First-principles data

* reaction Rh(cod)(Cp)* → Rh(Cp)* + cod* on Rh(111) precovered with 7.6 CO per nm², 1.57 nm² cell, cod: 1,5-cyclooctadiene: rev-vdW-DF2 (remark: this method missed its lab check on clean surfaces' barriers; the barrier may be too high, as the path starts above the reactants' lowest state; any barrier to entering the layer is left out; DFT didn't follow the whole path) energy of the activated complex relative to the reactant in the gas phase -0.19 eV
* RuCl₂(CO)₃* → RuCl₂(CO)₂* + CO* on RuAl(100) with Al termination and a C₂H₅ precoverage of 3.7 per nm², in-plane cell area 1.07 nm²: optB88-vdW//rev-vdW-DF2 (remark: the same calculation in rev-vdW-DF2 missed its lab check on clean surfaces' barriers) energy of the activated complex relative to the reactant in the gas phase -2.70 eV
* the reaction Ir(C2H4)2(Cp)* → Ir(cyclo[CCHCHCHCH])(C2H4)2* + H* on Ir(211) precovered with 5.5 H per nm², 1.82 nm² cell: r2SCAN+rVV10//rev-vdW-DF2 (remark: the same calculation in rev-vdW-DF2 missed its lab check on clean surfaces' barriers; the barrier may be far too high, as the path may not begin at the reactant's lowest pose) energy of the activated complex relative to the reactant in the gas phase -2.89 eV, transition-state destabilisation relative to the clean surface, both energies referenced to the gas (positive = less stable) 1.67 eV
* CH₃CH₂I* dissociation to CH₂CH₂I* + H* on PF₃/Mo(110) with 3.6 PF₃ species/nm², in-plane cell area 1.12 nm²: optB88-vdW//rev-vdW-DF2 (remark: the same calculation in rev-vdW-DF2 missed its lab check on clean surfaces' barriers; any barrier to entering the layer is left out; the saddle is mainly another motion than the bond's breaking; further bonds break past the saddle) energy of the activated complex relative to the reactant in the gas phase -1.54 eV
* reaction Ru(CH2CHCHCH2)(PhEt)* → Ru(CH2CHCHCH)(PhEt)* + H* on Ru(0001) precovered with 7.5 CO per nm², 1.59 nm² cell, PhEt: ethylbenzene: r2SCAN+rVV10//rev-vdW-DF2 (remark: the same calculation in rev-vdW-DF2 missed its lab check on clean surfaces' barriers) energy of the activated complex relative to the reactant in the gas phase -2.13 eV
* reaction Co(tmeda)Cl2* → CoCl2* + tmeda* on Si-terminated CoSi2(111) precovered with 2.7 N(CH3)2 per nm², 1.49 nm² cell, tmeda: tetramethylethylenediamine: rev-vdW-DF2 (remark: this method missed its lab check on clean surfaces' barriers; DFT didn't follow the whole path; further bonds break past the saddle) energy of the activated complex relative to the reactant in the gas phase -1.00 eV
* AlH(CH₃)₂* dissociation to Al(CH₃)₂* + H* on the Al/Ni termination of NiAl(110), Cp-precovered at 3.7 nm⁻², in-plane cell area 1.64 nm²: RPBE//rev-vdW-DF2 (remark: the layer rearranges into a higher form than its reference, and a lower one may exist; any barrier to entering the layer is left out) energy of the activated complex relative to the reactant in the gas phase -0.04 eV
* MoSi₂(110) surface step SiBr₃N(CH₃)₂(a) → SiBr₂N(CH₃)₂(a) + Br(a) (tetragonal phase, Mo/Si-terminated): optB88-vdW//rev-vdW-DF2 (remark: the same calculation in rev-vdW-DF2 missed its lab check; further bonds break past the saddle) energy of the activated complex relative to the reactant in the gas phase -2.18 eV
* cleavage of Si₃H₈* into SiH₃SiH₂SiH₂* and H* on the (111) face of Ni/Si-terminated NiSi predosed with 1.9 Me-amd per square nanometre, 1.54 nm² cell, Me-amd: N,N'-dimethylacetamidinate: RPBE//rev-vdW-DF2 (remark: the layer rearranges into a higher form than its reference, and a lower one may exist; the search may have missed a lower arrangement of the layer; the saddle is mainly another motion than the bond's breaking; a reactant or product has no intact minimum) energy of the activated complex relative to the reactant in the gas phase 0.62 eV
* cleavage of SiH₂I₂* into SiHI₂* + H* on a tetragonal WSi₂(112) slab terminated by Si and pre-covered by 9.6 CO per nm², in-plane cell area 1.24 nm²: optB88-vdW//rev-vdW-DF2 (remark: the same calculation in rev-vdW-DF2 missed its lab check on clean surfaces' barriers; the layer has a lower arrangement that the search missed; the surface itself rearranges; counts from the reactant's rearranged layer; the search may have missed a lower arrangement of the layer; may include a further rebuilding of the surface; the layer is metastable; only an estimate, as no saddle converged; the top lies below the separated reactants or products) energy of the activated complex relative to the reactant in the gas phase 0.62 eV
* reaction H2* → 2 H* on Si-terminated IrSi(011) (axes b < a < c) precovered with 15.3 Si per nm², in-plane cell area 1.57 nm²: rev-vdW-DF2 (remark: this method missed its lab check on clean surfaces' barriers; the layer is metastable) energy of the activated complex relative to the reactant in the gas phase 0.54 eV